Computed values

FeTiO3F in P41
functional: hybrid DFT (HSE06)
mean altermagnetic spin-splitting energy calculated with the HSE06 hybrid functional: 0.126 eV

stoiberite (Cu₅O₁₀V₂)
functional: a test of r2SCAN+U's magnetic order (no splitting calculated)
remark: not an altermagnet
mean altermagnetic spin-splitting energy calculated with the HSE06 hybrid functional: 0.000 eV

rhombohedral BiMoO₃ in R3c
functional: hybrid DFT (HSE06)
mean altermagnetic spin-splitting energy calculated with the HSE06 hybrid functional: 0.034 eV

monoclinic O₄V₃ in C2/c
functional: hybrid DFT (HSE06)
mean altermagnetic spin-splitting energy calculated with the HSE06 hybrid functional: 0.047 eV

double perovskite IrLa₂NiO₆
functional: a test of r2SCAN+U's magnetic order (no splitting calculated)
remark: not an altermagnet
mean altermagnetic spin-splitting energy calculated with the HSE06 hybrid functional: 0.000 eV

GeTcO4 in P2/c
functional: a test of r2SCAN's magnetic order (no splitting calculated)
remark: not an altermagnet
mean altermagnetic spin-splitting energy calculated with the HSE06 hybrid functional: 0.000 eV

monoclinic Co₄Fe₈O₃₀P₃V₃ in C2
functional: hybrid DFT (HSE06)
mean altermagnetic spin-splitting energy calculated with the HSE06 hybrid functional: 0.238 eV

monoclinic CrLi₂NbO₈V₂ in C2/c
functional: a test of r2SCAN+U's magnetic order (no splitting calculated)
remark: not an altermagnet, but too close in energy to one to be ranked
mean altermagnetic spin-splitting energy calculated with the HSE06 hybrid functional: 0.000 eV

monoclinic MnO₈P₂Sn in P2₁/m
functional: a test of r2SCAN+U's magnetic order (no splitting calculated)
mean altermagnetic spin-splitting energy calculated with the HSE06 hybrid functional: 0.000 eV

monoclinic Ag₂BiF₁₁Xe in C2/c
functional: a study of an altermagnet's splitting in HSE06 (with r2SCAN+rVV10's k-mesh correction)
remark: from a coarse k-mesh
mean altermagnetic spin-splitting energy calculated with the HSE06 hybrid functional: 0.162 eV

monoclinic CeCl₆Mn in P2/c
functional: hybrid DFT (HSE06)
mean altermagnetic spin-splitting energy calculated with the HSE06 hybrid functional: 0.018 eV

triclinic Bi₂FeMnO₆ in P1
functional: a test of r2SCAN's magnetic order (no splitting calculated)
remark: not an altermagnet
mean altermagnetic spin-splitting energy calculated with the HSE06 hybrid functional: 0.000 eV